formula & space group & method & remark & result \\
\hline
NiAg$_2$SrF$_6$ & #14 & r²SCAN+U & - & Ag 4d PDOS per atom integrated over occupied states 10; occupied Ag 4d band center relative to the valence band maximum -0.77 eV; Ni 3d PDOS per atom integrated over occupied states 8.1; occupied Ni 3d band center relative to the valence band maximum -2.16 eV; F 2p PDOS per atom integrated over occupied states 5.7; occupied F 2p band center relative to the valence band maximum -3.53 eV \\
NiZr$_4$ & #12 & r²SCAN & - & mean Bader charge on zirconium atoms 0.40 e; mean Bader charge on nickel atoms -1.61 e \\
Ag$_6$YCa & #200 & r²SCAN & - & V$_{zz}$ at the Ca nucleus 0.00 ×10²¹ V/m²; V$_{zz}$ at the Y nucleus 0.00 ×10²¹ V/m²; V$_{zz}$ at the Ag nucleus -7.33 ×10²¹ V/m²; EFG asymmetry parameter η at the Ag site 0.24 \\
ZrInCuTeSe$_2$ & #63 & r²SCAN+rVV10 & - & average Bader volume per Cu atom 13.9 Å^3; average Bader volume per In atom 26.7 Å^3; average Bader volume per Zr atom 14.0 Å^3; average Bader volume per Te atom 33.3 Å^3; average Bader volume per Se atom 30.8 Å^3 \\
In$_2$PdLi & #225 & r²SCAN & metallic, and in good metals electrons carry most of the heat & κ$_{el}$ at 300 K from the Wiedemann–Franz relation 76 W m-1 K-1; Pugh ratio (K/G) 2.48; longitudinal sound velocity v$_L$ 3.92 km s⁻¹; transverse sound velocity 2.01 km s⁻¹; v$_m$ 2.25 km s⁻¹; characteristic Debye temperature Θ 258 K; minimum lattice thermal conductivity κ$_{min}$ 0.65 W m-1 K-1 \\
Sn$_5$Pd$_4$Mg & #12 & r²SCAN & - & average Bader volume per Mg atom 6.2 Å^3; average Bader volume per Pd atom 21.2 Å^3; average Bader volume per Sn atom 22.7 Å^3 \\
PrCuSi & P63/mmc & r²SCAN & - & V$_{zz}$ at the Cu nucleus 8.00 ×10²¹ V/m²; EFG asymmetry parameter η at the Cu site 0.00; Cu quadrupolar coupling constant C$_Q$ (absolute value) 42.5 MHz; highest ν$_{NQR}$(Cu) 21.3 MHz; V$_{zz}$ at the Si nucleus -0.38 ×10²¹ V/m²; EFG asymmetry parameter η at the Si site 0.00 \\
PdCo$_2$La$_6$ & #162 & r²SCAN+rVV10 & - & spectral extent of optical hyperbolicity 0.00 eV; average interband ε₂ between 800 and 2500 nm 39 \\